DFT results

Within PBE+D3, Ge2CO2 in I-4m2 (-0.5% biaxial strain in the (001) plane) (remark: without LO-TO splitting) is found to have a maximum zone-center phonon frequency (no LO-TO splitting) of 772 1/cm.